First-principles data

1. Cu2ZnCdV2O8 (C2/m), +3% biaxial strain in the (001) plane: PET-OMat-S (machine-learned potential) atomic volume 12.8 Å³ per atom